First-principles data

Formula; Case; Theory; Theoretical band gap E_g [eV]; experimental value
monoclinic indium monoselenide; +2.25% [010] uniaxial strain; GW (G0W0 from PBE); 1.00; unstrained InSe (phase not stated): band gap = 1.2 eV (direct, bulk)